HfMoFe₄ (No. 216) by MS0 (remark: doubtful) → DOS near E_F (about ±0.4 eV) 0.914 states/eV per atom, spin polarization near E_F -2.91 %, largest local magnetic moment (spin contribution) 1.716 μ_B
Co₃NiB₄ (No. 6) by DFT-PBEsol → calculated VBM–CBM gap 0.00 eV
BaAu2GeSn (P4/nmm), neutral Ba interstitial, 30-atom cell, from the pure elements by DFT-r2SCAN → formation energy 2.15 eV
Hf₂TiSe₄Te₂, neutral vacant Se site (Va(Se)) (site 2 of 4) in a sheet, supercell of 27 atoms by DFT-r2SCAN → vertical distance between the top and bottom atoms 3.505 angstrom, average outward movement of the atoms coordinating the defect site 0.332 angstrom, maximum host-atom displacement Δr_max 0.358 angstrom